DFT results

PBEsol run on orthorhombic ordered KNa0.5Li0.5S0.5Se0.5 (space group Pmm2), +0.5% biaxial strain in the (100) plane (remark: without LO-TO splitting) finished: highest zone-center phonon frequency = 297 cm-1
r²SCAN+SOC run on tetragonal Cu3WAs2 (copper tungsten arsenide) (space group P-4m2), on the lattice of CrCu3As2 finished: theoretical band gap = 0.00 eV
MACE-MPA-0 (machine-learned potential) run on rhombohedral ordered Cd0.75Hg0.25SbAs0.75P0.25 (space group R3m) finished: elastic Debye temperature = 94.22 K
PBEsol run on rhombohedral ordered AlAs0.5Sb0.5 (space group R3m) finished: mean electron effective mass = 0.10 m_e
r2SCAN run on monoclinic PbCd3TeSSe2 (space group Cm) finished: density = 5.839 g/cm³, mean distance to the nearest neighbour = 2.665 Å, lattice constant a = 8.563 Å, lattice constant b = 9.024 Å, lattice constant c = 6.391 Å, β of the conventional cell = 96.85 °
PBEsol run on monoclinic Sr3Ca3Pt3Ag2Au (space group C2), +2.4% biaxial strain in the (100) plane finished: theoretical band gap = 0.00 eV
rev-vdW-DF2 run on rhombohedral ordered Sc0.2In0.6Al0.2N (space group R3m) finished: mean electron effective mass = 0.13 m_e
HSE06 run on rhombohedral KB2BiO6 (space group R-3) finished: theoretical band gap = 3.12 eV
PET-OMAD-S (machine-learned potential) run on GaAlAsSb (space group P3m1), at 2 GPa finished: volume = 24.8 Å³/atom
SG4 run on orthorhombic CaAlSi (calcium aluminum silicide) (space group Imma) finished: formation energy = -0.40 eV/atom
B3LYP run on Ag2InGaGeO6 (space group C2) finished: volume = 14.2 Å³/atom
MACE-MPA-0 (machine-learned potential) run on hexagonal V2InN (vanadium indium nitride) (space group P63/mmc) finished: formation energy = -0.62 eV/atom
HSE06 run on trigonal Li3LaAs2 (lithium lanthanum arsenide) (space group P-3m1) finished: formation energy = -1.17 eV/atom
r2SCAN run on rhombohedral ScIn3BN5 (space group R3m) finished: lowest optical phonon at the zone centre (negative if imaginary) = -330.9 cm⁻¹
HSE06 run on orthorhombic ordered Si0.5Ge0.5 (space group Pmma) finished: theoretical band gap = 0.94 eV; vs experimental value: Si0.5Ge0.5 (alloy, amorphous): optical gap = 1.45 eV (film, hydrogenated a-Si,Ge:H, about 50 at.% Ge, glow discharge, Tauc plot)
LDA run on monoclinic ordered AgBS1.5Se0.5 (space group C2) finished: formation energy = -0.32 eV/atom